Calculations on B4SbP3 (P-43m) with DFT (PBE) yield a cell length a of 4.729 Å.
With r2SCAN meta-GGA, we obtain for O substituting for N (O_N) (next to 4 Sc and 2 Y) in YSc4N5 (I4/m) (5% O-doped) a cell length a of 7.257 Å, a lattice parameter c of 4.594 Å, an avg. dopant–NN distance (6 neighbors) of 2.348 Å and an atomic volume change ΔΩ/Ω0 of -0.346 %.
With DFT (PBEsol), we obtain for Fe substituting for Co (Fe_Co) in cobalt(II) telluride (P63/mmc) (12.5% Fe-doped) (remark: doubtful) a cell length a of 3.843 Å, a lattice parameter c of 5.216 Å, an avg. dopant–NN distance (8 neighbors) of 2.581 Å and an atomic volume change ΔΩ/Ω0 of -0.186 %.
Calculations on Hg substituting for Ag (Hg_Ag) in AgTa2Sb3 (P-4m2) (1 out of 4) with DFT (PBEsol) yield a cell length a of 3.843 Å, a lattice parameter c of 8.336 Å, an avg. dopant–NN distance (8 neighbors) of 2.849 Å and an atomic volume change ΔΩ/Ω0 of 0.799 %.
With DFT (PBEsol), we obtain for Sn3Ge7 (Cm) a cell length a of 7.244 Å, a cell length b of 4.182 Å and a lattice parameter c of 17.54 Å.
Calculations on Ti substituting for Sc (Ti_Sc) (site 2 of 3) in Sc2AlN3 (P2/m) (1 out of 8) with DFT (PBE) yield a cell length a of 5.365 Å, a cell length b of 3.080 Å, a lattice parameter c of 7.561 Å, an avg. dopant–NN distance (6 neighbors) of 2.131 Å and an atomic volume change ΔΩ/Ω0 of -2.059 %.
With DFT (PBE), we obtain for Al substituting for Zn (Al_Zn) in CaZn2Sb2 (P-3m1) (1 out of 12) a cell length a of 4.524 Å, a lattice parameter c of 7.415 Å, an avg. dopant–NN distance (4 neighbors) of 2.727 Å and an atomic volume change ΔΩ/Ω0 of 0.419 %.
Calculations on P substituting for O (P_O) in alpha-ferric oxide (R-3c) (8.33% P-doped) with r2SCAN meta-GGA yield a cell length a of 5.091 Å, a lattice parameter c of 14.05 Å, an avg. dopant–NN distance (4 neighbors) of 2.237 Å and an atomic volume change ΔΩ/Ω0 of 1.393 %.